Calculated properties

Within PBEsol, the (110) surface of cubic Cs2NaAlF6 in Fm-3m (9.1 Å film) is found to have a surface energy per unit area of 0.38 J/m^2.
the IrRhCo₂ (100) surface in I4̄m2 (3.6 Å thick layer) was studied in HSEsol (remark: doubtful: it includes the strain energy of another functional's geometry), where its surface energy per unit area equals 2.23 J/m^2.
Within r²SCAN, the (010) surface of HfPt3Pd4 in Immm (8.0 Å film) is found to have a surface energy per unit area of 2.03 J/m^2.
the Na₃LiWO₅ (010) surface in P1̄ (11.4 Å thick layer) was studied in HSE06, where its surface energy per unit area equals 0.77 J/m^2.
Within SevenNet-0 (machine-learned potential), the Ti₃MoCu₂ (110) surface in P4/mmm (6.7 Å thick layer) is found to have a surface energy per unit area of 1.66 J/m^2.
the CaVGe₃ (101̄0) surface in P6₃/mmc (21.3 Å thick layer) was studied in r2SCAN+D3(BJ)-ATM, where its surface energy per unit area equals 1.13 J/m^2.
Within r²SCAN, the CaCoGa₄ (001) surface in Pmma (6.8 Å thick layer) is found to have a surface energy per unit area of 1.04 J/m^2.
Within TM, the (001) surface of RbInPo in Cmcm (13.8 Å film) (remark: doubtful: it includes the strain energy of another functional's geometry) is found to have a surface energy per unit area of 0.35 J/m^2.
The (11-20) surface of Sc2N in P63mc (9.6 Å film) was studied in HISS (remark: doubtful: it includes the strain energy of another functional's geometry), where its surface energy per unit area equals 1.73 J/m^2.
Within r2SCAN+SOC, the Ti₂WGe₂ (100) surface in P4/mbm (13.2 Å thick layer) (remark: doubtful: it includes the strain energy of another functional's geometry) is found to have a surface energy per unit area of 2.34 J/m^2.
Within r²SCAN, the HfTaAg (001) surface in P4/nmm (9.6 Å thick layer) is found to have a surface energy per unit area of 3.48 J/m^2.
the Ag₂SnS₂Te (100) surface in Cmc2₁ (18.4 Å thick layer) was studied in GAM (remark: doubtful: it includes the strain energy of another functional's geometry), where its surface energy per unit area equals 0.16 J/m^2.
Within PET-OMat-S (machine-learned potential), the La₂NiAgZn (010) surface in P2₁/m (6.7 Å thick layer) is found to have a surface energy per unit area of 0.85 J/m^2.
Within SevenNet-l3i5 (machine-learned potential), the WRhNi₆ (100) surface in I4/mmm (7.3 Å thick layer) is found to have a surface energy per unit area of 2.14 J/m^2.
the Y₅PtZn₄ (110) surface in P4/mmm (10.0 Å thick layer) was studied in r2SCAN+SOC (remark: doubtful: it includes the strain energy of another functional's geometry), where its surface energy per unit area equals 1.16 J/m^2.
Within r²SCAN, the KLiCu₂Br₄ (001) surface in I222 (8.3 Å thick layer) is found to have a surface energy per unit area of 0.11 J/m^2.
the KNaSmNbO₅ (100) surface in P4/nmm (11.3 Å thick layer) was studied in PBEsol, where its surface energy per unit area equals 0.75 J/m^2.
the V₄W₅ (001) surface in C2/m (13.0 Å thick layer) was studied in MACE-MPA-0 (machine-learned potential), where its surface energy per unit area equals 3.82 J/m^2.
the orthorhombic YPdAl (001) surface (7.7 Å thick layer) was studied in PBEsol, where its surface energy per unit area equals 1.58 J/m^2.
The (100) surface of NbWMo2 in Immm (7.9 Å film) was studied in r2SCAN+SOC, where its surface energy per unit area equals 3.62 J/m^2.
the Hf₂ZrN₂ (112̄0) surface in R3m (8.0 Å thick layer) was studied in PET-OMat-S (machine-learned potential), where its surface energy per unit area equals 1.93 J/m^2.
the L10 VPt (110) surface (5.7 Å thick layer) was studied in HSE06 (remark: doubtful: it includes the strain energy of another functional's geometry), where its surface energy per unit area equals 2.93 J/m^2.
Within PBEsol, the LaAlWO₆ (112̄0) surface in P312 (5.1 Å thick layer) is found to have a surface energy per unit area of 0.93 J/m^2.
the TeSe₅ (100) surface in C2 (5.3 Å thick layer) was studied in LDA (remark: doubtful: it includes the strain energy of another functional's geometry), where its surface energy per unit area equals 0.41 J/m^2.